Computed values

- gaseous Zr(CH2tBu)Cl3⁺, doublet, rearranged, cation of: trichloro(neopentyl)zirconium: ωB97X-D3(BJ) smallest Zr–C separation 2.483 Å, smallest Zr–Cl separation 2.279 Å
- HfO2 with an amorphous structure, reaction Hf-O + H2 → Hf-H + H-O of one molecule with one Hf-O bond, min. found across such bonds: PBE0-D3(BJ) on r2SCAN+rVV10 geometries (remark: barely checked against measurements; a learned potential made the glass; probably about 0.2 eV too low, to judge by coupled cluster on molecules; the search is unsure in glasses with a metal; the attacked bond doesn't fully break; a higher saddle may lie on the way) saddle-point energy (isolated molecule + pristine glass taken as zero) 0.56 eV
- a-InGaZnO (In:Ga:Zn = 1:2:1), Zn atom (neighbours O at 1.93, 1.99, 2.05 and 2.08 Å; nearest metal Ga at 2.88 Å; 2.45 Å from the defect) at interstitial H (charge +1; as a hydroxyl; nearest metals Ga at 2.4 Å, Ga at 2.4 Å, Zn at 2.4 Å, Ga at 2.7 Å and Zn at 2.8 Å): r²SCAN (remark: such values missed their lab check; a learned potential made the glass) zinc-67 quadrupolar coupling C_Q -18.2 MHz, electric-field-gradient (EFG) asymmetry η 0.77
- CaHfO3 in its perovskite form, orthorhombic Pnma film, (110) epitaxy, isotropic in-plane strain +2%, pseudocubic axes b ≥ a: LDA (remark: the same calculation in r2SCAN+rVV10 missed its lab check; r2SCAN+rVV10 missed a lab check of how strain shifts anatase's soft mode) soft phonon frequency for polarization along a 169 cm⁻¹, b-axis soft-mode frequency 169 cm⁻¹, ω_soft (E ∥ c) 82 cm⁻¹, soft-mode share of the a-axis lattice permittivity 0.15, ratio of the soft-mode dielectric strength to the ionic permittivity along b 0.15, ratio of the soft-mode dielectric strength to the ionic permittivity along c 0.45
- corundum (alumina), Fe interstitial, q = -1, S = 1/2, approximately C1 symmetry: PBEsol on HSE06 geometries (remark: this charge is never the stable one) combined contribution of all aluminum atoms to the net spin magnetisation -0.05 electrons, combined contribution of all iron atoms to the net spin magnetisation 0.99 electrons, combined contribution of all oxygen atoms to the net spin magnetisation 0.06 electrons
- CuAu-I ordered InGaAs2 (space group P-4m2), Na migration by the interstitial mechanism, an ordered alloy, path: the lowest for long-range travel within one plane, charge +1: r²SCAN (remark: a rival form or path lies close; not checked against measurements) migration barrier at a hydrostatic volumetric strain of -1.5% 0.825 eV, migration barrier at a hydrostatic volumetric strain of +1.5% 0.784 eV, E_m at -2% biaxial (001) in-plane strain 0.819 eV, E_m at +2% biaxial (001) in-plane strain 0.780 eV, migration energy at -1% strain under uniaxial stress along [100] of the tetragonal cell, most favorable orientation 0.781 eV, migration energy at +1% strain under uniaxial stress along [100] of the tetragonal cell, most favorable orientation 0.772 eV
- single Cr adatom on a free-standing pristine 1T-SnS2 monolayer: RPBE on r2SCAN+rVV10 geometries (remark: the same calculation in r2SCAN+rVV10 missed its lab check) −ΔE_ads at the most stable site, relative to the free atom 2.92 eV, saddle-point energy for passing through, measured from the free-atom limit -0.53 eV
- wurtzite aluminum nitride, defect pair of a Sc-for-Al substitution and the H interstitial, defect charge -1, Cs point symmetry: RPBE at r2SCAN's lattice average distance between the defect H atom and 2 neighboring Al atoms 1.786 Å
- Ti adsorbed on free-standing single-layer GaSe: rev-vdW-DF2 (remark: the same atoms are lower as another defect; such values missed their lab check) charge-state transition level (+/0) referenced to the VBM 0.40 eV, charge-state transition level (+/0) under the CBM 1.46 eV, (+1/0) charge transition level relative to the vacuum level -5.62 eV
- pristine Pt(111) surface, reaction SiMe3* → SiMe2* + Me* (further dissociation; following SiMe3(NMe2) → SiMe3* + NMe2*; the grafted Si is bonded to one Pt of the surface), lateral cell area of 1.07 nm²: transition-state theory on RPBE//r2SCAN+rVV10 (remark: not checked against measurements; its electronic state is in doubt) log k (base 10, s⁻¹) relative to the beginning of the reaction pathway, T = 100 °C 3.1, log k (base 10, s⁻¹) relative to the beginning of the reaction pathway, T = 200 °C 5.1, log k (base 10, s⁻¹) relative to the beginning of the reaction pathway, T = 300 °C 6.4, log k (base 10, s⁻¹) relative to the beginning of the reaction pathway, T = 400 °C 7.3
- adsorbate-free Cu(111), F atom (bonded to Mo; F-Mo 1.86 Å) of intact adsorbed MoF6, surface concentration Γ = 1.14 nm⁻²: RPBE ΔSCF on r2SCAN+rVV10 geometries (remark: not checked against measurements; a charge-transfer final state, so the main line may lie higher) F 1s binding energy shift relative to F bonded to Mo in gas-phase MoF6 (work function of the adsorbate-free surface added) -5.17 eV
- antimony–lanthanum neutral-atom pair in isolation, lowest-energy electronic solution found: scalar-relativistic r2SCAN E_HOMO at R = 0.8 Å -3.56 eV, E_HOMO at R = 0.9 Å -3.32 eV, E_HOMO at R = 1 Å -3.12 eV, E_HOMO at R = 1.1 Å -2.59 eV, E_HOMO at R = 1.2 Å -2.94 eV, E_HOMO at R = 1.3 Å -2.86 eV